Simulation summary

ordered In0.25Ga0.75S in R3m, no. 160, neutral vacancy on the S sublattice (V_S) (site 2 of 4), supercell of 32 atoms by HISS -> computed maximum bandgap in the neighbourhood of the Fermi energy 1.481 eV, computed ε(lowest unoccupied) − ε(highest occupied) 1.481 eV
Al3PSb2 in Pm, no. 6, Te substitutional on Sb (Te_Sb) (site 4 of 4), sublattice concentration 1/16 by AM05 -> computed maximum bandgap in the neighbourhood of the Fermi energy 0.706 eV, computed ε(lowest unoccupied) − ε(highest occupied) 0.000 eV
ZnAlAsSe in R3m, no. 160 by PBE0 -> computed maximum bandgap in the neighbourhood of the Fermi energy 3.044 eV, computed ε(lowest unoccupied) − ε(highest occupied) 3.044 eV
AgGa2S3I in P1, no. 1, neutral vacancy on the S sublattice (V_S) (next to 3 Ga), supercell of 35 atoms by GW (G0W0 from r²SCAN) -> computed maximum bandgap in the neighbourhood of the Fermi energy 1.849 eV, computed ε(lowest unoccupied) − ε(highest occupied) 1.849 eV
Ba2CaMoO6 in C2/m, no. 12, F substitutional on O (F_O) (4-fold site), sublattice concentration 1/18 by HSE06 hybrid DFT -> computed maximum bandgap in the neighbourhood of the Fermi energy 3.595 eV, computed ε(lowest unoccupied) − ε(highest occupied) 0.000 eV
Hf3TiS4Se4 in P-3m1, neutral S interstitial, 36-atom cell by N12-SX -> computed maximum bandgap in the neighbourhood of the Fermi energy 0.527 eV, computed ε(lowest unoccupied) − ε(highest occupied) 0.527 eV
Sr2SnS3Se in Ama2, no. 40, neutral vacancy on the S sublattice (V_S) (3-fold site), supercell of 28 atoms by HSE06 hybrid DFT -> computed maximum bandgap in the neighbourhood of the Fermi energy 2.727 eV, computed ε(lowest unoccupied) − ε(highest occupied) 2.727 eV
Cs2Cd2SPo2 in C2/m, no. 12 by r²SCAN+D3(BJ) -> computed maximum bandgap in the neighbourhood of the Fermi energy 1.525 eV, computed ε(lowest unoccupied) − ε(highest occupied) 1.525 eV